Calculations on H_O (one H on an O site) in amorphous In-Mg-Zn oxide with In:Mg:Zn = 3:1:2 (charge state +1, H bonded to In (1.78 Å) and Mg (1.93 Å), closest O 2.67 Å away from H) with r²SCAN (remark: a learned potential made the glass; this method's wavenumbers just missed their lab check) yield a harmonic ν_max of H of 1733 cm^-1 and a QTAIM charge of H of -0.53 e.

With HSE06 on r²SCAN geometries, we obtain for an O atom (bonded to 2 In, 1 Ga and 1 Zn; 3.93 Å from the defect) at interstitial H (charge +1; as a hydroxyl; nearest metals In at 2.5 Å, Zn at 2.5 Å, In at 2.6 Å, In at 2.8 Å and In at 3.0 Å) in amorphous oxide with a metal composition of In:Ga:Zn = 4:1:1 (remark: such values missed their lab check; a learned potential made the glass) a ¹⁷O C_Q of 2.46 MHz.

With r²SCAN, we obtain for amorphous W4N with one added Pt atom (largest-void insertion with ionic relaxation, mean of the per-site values) (remark: a learned potential made the glass) an electrons lost by Pt at the lowest-barrier hop's transition state (Bader analysis) of -1.18 e, a Bader atomic volume of Pt at the saddle point of the lowest-barrier jump of 19.4 Å3, a magnetic moment of Pt at the saddle point of the jump with the lowest migration barrier of 0 Bohr magnetons and a nearest-neighbour distance of Pt at the saddle point of the lowest-barrier hop of 2.43 Å.

With rev-vdW-DF2, we obtain for the band of the symmetric Ga-C stretch of CH3 bonded to Ga (mixed with the Ga-O stretch of O bonded to Ga and Si; motion of the slab's own bonds; 2 modes per cell) at the reacting site after the step O-H* + GaMe3 → O-GaMe2* + CH4 on α-cristobalite SiO2(101) with a single-silanol density of 4.9 nm⁻² (1.6 nm² surface cell) (remark: such values missed their lab check in r2SCAN+rVV10; the product may have lower forms; less sure, as it couples to atoms that were held) an ω_harm (intensity-weighted mean) of 545 cm^-1.

With RPBE//rev-vdW-DF2, we obtain for the reaction N2H4* → NH2NH* + H* on Ir(211) precovered with 1.6 (EtCp) per nm² (1.82 nm² cell) (remark: any barrier to entering the layer is left out) a transition-state energy referenced to the vapor-phase reactant of -0.05 eV.

Calculations on a single W adatom on monolayer h-BN under 1.5% of biaxial tension with rev-vdW-DF2 (remark: the same calculation in r2SCAN+rVV10 missed its lab check on metal adatoms; functionals disagree on its spin) yield an energy change on adsorbing an isolated atom on the surface (negative if bound) of -0.443 eV.

Calculations on a single B atom inserted into amorphous Al60Ti40 (in one cell, at the most stable site, with nearby atoms Al 2.19, Al 2.23, Ti 2.31, Ti 2.32, Al 2.37, Ti 2.38, Ti 2.60 Å away, without zero-point energy) with PBEsol on rescaled r²SCAN geometries (remark: not checked against measurements; a learned potential made the glass) yield a per-atom solution energy at the ground-state site, relative to α-rhombohedral boron of -0.92 eV.

Calculations on the reaction HCOOH* → HCO* + OH* on Ru(0001) precovered with 1.9 (MeCp) per nm² (1.59 nm² cell) with rev-vdW-DF2 yield a TS C···O distance (bond cleavage) of 1.98 Å, a modulus of the imaginary harmonic frequency of the transition structure on a rigid slab of 266 cm^-1, a net Bader charge of the adsorbate at the transition state of -0.85 e and a zero-point energy contribution to the forward activation barrier of -0.04 eV.

Calculations on wurtzite GaN with Cr on 16.7% of the cation sites (stress-free, one quasi-random Ga40Cr8N48 cell, uniform polarization reversal through the layered hexagonal structure) with HSE06 on r²SCAN+rVV10 geometries yield a computed energy gap (at the transition state) of 1.85 eV.

Calculations on Ca diffusing by the vacancy mechanism in IrSi (iridium monosilicide) (Pnma) (Si-substitutional, in a pair with V_Si, axes chosen so that c > a > b) with PBEsol on r²SCAN geometries (remark: not checked against measurements; may not be converged with the cell's size; the host rearranges differently round the pair and the lone vacancy) yield a solute–vacancy binding enthalpy at 0 K (positive when the pair is bound) of 1.58 eV.

With r²SCAN-D4//ωB97X-D3(BJ), we obtain for the post-reaction complex of the gas-phase protolysis ScHBr2 + H2 → ScH2Br + HBr (multiplicity: singlet) (remark: not checked against measurements) an enthalpy change from the free reactants at 298 K of 171.9 kJ/mol.

With BEEF-vdW on rev-vdW-DF2 geometries, we obtain for an ordered monolayer of the phosphonic acid C10H6F17O3P (R-PO(OH)2 → RPO3H* + ½ H2, R = 1H,1H,2H,2H-perfluorodecyl) on bare RuAl(110) (2.66 molecules per nm², 1 per cell) (remark: not checked against measurements; r2SCAN+rVV10's magnetism here may be an artefact) a per-molecule reaction energy ΔEr (from the uncoated surface and gaseous reactant, ΔEr < 0 favorable) of -2.26 eV and a Φ_bare of 4.91 eV.

With r²SCAN-D4//ωB97X-D3(BJ), we obtain for the gas-phase dissociative ionization e⁻ + NbHEt4 → NbEt4 + H⁺ + 2 e⁻ (remark: not checked against measurements) a minimum energy thermochemically required for the reaction at 0 K of 15.99 eV.

Calculations on an H atom (neighbours Ga at 1.52 Å (which has 3 O), In at 2.10 Å (4 O); nearest O at 2.52 and 2.52 Å) at an O vacancy holding one H (charge -1; as H on metal; the missing O was bonded to 1 In and 2 Ga; nearest metals In at 1.7 Å, Ga at 1.9 Å, Ga at 1.9 Å, Ga at 3.2 Å and Ga at 3.6 Å) in amorphous oxide with a metal composition of In:Ga:Zn = 1:4:1 with LAK on r²SCAN geometries (remark: such values missed their lab check, which had only other elements; a learned potential made the glass; metals trap two of the electrons, and in HSE06 such forms are almost never as stable as charge +1) yield a ²H quadrupole coupling constant C_Q of 0.102 MHz and a η (EFG) of 0.13.

Calculations on a shorted capacitor of tetragonal (P4mm) PbTiO3 (001) between SrO-ended SrRuO3(001) electrodes (17 cation planes thick, ending in TiO2, cubic perovskite SrRuO3 strained to fit the film, abrupt single-domain model, with Nb in place of all the outermost cations at its top interface, polarized away from the top interface, reached by spontaneous reversal from the opposite polarity, at the interface that the polarization points toward) with r²SCAN+rVV10 (remark: not checked against measurements; the film reconstructed here) yield an interplanar distance from the film's interfacial cation layer to the nearest electrode plane of 1.94 Å, an electrode rumpling (first atomic layer) of 0.29 Å, a QTAIM charge per unit area on the closer half of the electrode of -0.41 e/nm², a mean O Bader charge (outermost O sites of the film) of -1.29 e and a max. height of film O above the film's terminating cation layer of -0.21 Å.

Calculations on the gas-phase formation of Rh(CH3CH2O)(CO)2 and HCl from RhCl(CO)2 and CH3CH2OH by protonolysis with ωB97X-D3(BJ) yield a ΔS‡ (298 K, 1 bar, singlet path, vs. separated reactants) of -180.6 J/(mol K) and a zero-point energy correction to the activation enthalpy from separated reactants (singlet pathway) of -11.2 kJ/mol.